At the DFT-PBEsol level, CaPSe₃ (110) (P2₁/c) (9.0 Å thick film) shows an electron affinity of 4.64 eV.

At the DFT-PBEsol level, the (100) surface of ScBiS3 (P21/m) (12.2 Å film) shows an electron affinity of 5.77 eV.

At the DFT-r2SCAN level, Pb₃Sn₃SeTe₅ (110) (P2/m) (11.6 Å thick film) shows an electron affinity of 4.03 eV.

According to rVV10, a free-standing 2D crystal of InSe₃ (indium selenide) (P1) (N = 2 layers) (remark: doubtful) has an electron affinity of 4.54 eV.

According to r²SCAN+D3(BJ)-ATM, the (110) surface of Cs₂TlRuF₆ (cesium thallium ruthenium fluoride) (Fm-3m) (9.8 Å thick film) has an electron affinity of 3.72 eV.

According to DFT-HSE06, IrAsTe (001) (P2₁/c) (12.4 Å thick film) has an electron affinity of 4.47 eV.

At the DFT-HSE06 level, the (11-20) surface of CeTi₂O₆ (cerium titanium oxide) (P-31m) (7.6 Å thick film) shows an electron affinity of 4.30 eV.

According to mBEEF, the (010) surface of MgZnS₂ (magnesium zinc sulfide) (Pmc2₁) (13.5 Å thick film) has an electron affinity of 3.07 eV.

According to DFT-PBEsol, a substitutional P impurity at the S site (PS) (site 3 of 5) in a sheet of Mo₃S₅Te (1-in-15 replacement) (remark: doubtful) has an electron affinity of 5.15 eV.

According to DFT-PBEsol, SrAgTeF (100) (P4/nmm) (4.3 Å thick film) has an electron affinity of 3.06 eV.

At the DFT-HSE06 level, the (110) surface of YTaO₄ (yttrium tantalum oxide) (I4₁md) (7.3 Å thick film) shows an electron affinity of 2.92 eV.

According to HLE16, InGa₂P₂Sb (100) (Imm2) (8.1 Å thick film) has an electron affinity of 4.65 eV.

At the DFT-PBEsol level, the (010) surface of Cd4HgS4Se (Imm2) (8.3 Å film) shows an electron affinity of 4.48 eV.

According to HSE06@PBE, a sheet of CdCl2 (R-3m) (2 layers) has an electron affinity of 3.81 eV.

At the DFT-HSE06 level, CdHg₃Se₂Te₂ (11-20) (R3m) (8.9 Å thick film) shows an electron affinity of 4.17 eV.

According to r²SCAN+D3(BJ), a free-standing 2D crystal of YBr₃ (yttrium bromide) (R-3) (N = 2 layers) has an electron affinity of 3.34 eV.